Calculated properties

crystal  case  method  O 2p AO contribution to the excess-electron MO (optimized anion) [%]  Br 4p AO contribution to the excess-electron MO (optimized anion) [%]  As 4s AO contribution to the excess-electron MO (optimized anion) [%]  As 4p AO contribution to the excess-electron MO (optimized anion) [%]  fraction of the relaxed anion's excess-electron orbital outside the occupied free-atom shells [%]  r.m.s. radius of the attached electron's orbital in the geometry-optimised anion [Å]
gaseous AsO2Br  name: bromodioxoarsenic  ωB97M-V//ωB97X-D3(BJ)  44  18  18  16  5  2.0